Calculated properties

r²SCAN+U+rVV10 run on Rb2NiFeCl6 (P4/mmm) finished: magnetic moment = 0.00 μ_B/atom
r²SCAN+D3 run on MgZr6I12 (R-3) finished: enthalpy of formation = -0.98 eV/atom